{"formula": "amorphous InGaZnO4 of low density (5.24 g/cm³)", "case": "O atom (bonded to 3 In and 1 Zn; 2.67 Å from the defect) at interstitial H (charge -1; as a hydroxyl; nearest metals Ga at 2.4 Å, Zn at 2.8 Å, In at 2.9 Å, Ga at 3.0 Å and Ga at 3.2 Å)", "xc": "r2SCAN meta-GGA", "remark": "not checked against measurements; a learned potential made the glass; it may ionize in a larger cell; metals trap two of the electrons, and in HSE06 such forms are almost never as stable as charge +1; includes a lasting rearrangement of the glass; without the cell's charged background, about 0.2 eV higher per unit of positive charge; with the core hole its sign may differ", "initial-state O 1s binding-energy shift (relative to its element's mean in the defect-free film) [eV]": -0.02, "initial-state O 1s binding-energy shift (relative to the same atom without the defect) [eV]": -0.01}